Simulation summary

## tetragonal HfO2, under biaxial strain of -3.6% in the (001) plane, other dimensions fixed
PET-OMAD-S (machine-learned potential) results
E_strained − E_unstrained: 58.54 meV/atom
mean in-plane stress σ_∥ (positive = tensile): -26.19 GPa